Calculated properties

MACE-MPA-0+D3(BJ) (machine-learned potential) predicts that GaAl3P3As in R3m has a volume of 21 Å³/atom.
GFN1-xTB (tight binding) predicts that NbSi3C4 in No. 156 (remark: doubtful: the average over energy may be far from the value at the Fermi level itself, and can even change the other way) has a density of states within about 0.4 eV of the Fermi level of 0.450 states/eV per atom.
HSE06 gives Ti2SnGeO8 in Cmm2 (on the lattice of Hf2SnGeO8) a calculated band gap of 3.1 eV.
PBEsol gives Mo2Hf2CN in No. 65 a volume of 14 Å³/atom.